In6Te2SeS12 [I4/m]
functional: PET-OMat-S (machine-learned potential)
excess enthalpy over a mechanical mixture of I4/m In2TeS4 and I4/m In2SeS4: 2.918 meV/atom